| compound | space group | method | remark | result |
|---|---|---|---|---|
| Zn5LaP | P4/mmm | PET-OMat-S (machine-learned potential) | without LO-TO splitting | highest phonon wavenumber at q = 0 (without LO–TO splitting) 189 1/cm |
| ZnCd2Se2Te | Imm2 | DFT-r2SCAN | - | V/N 28.7 Å³/atom |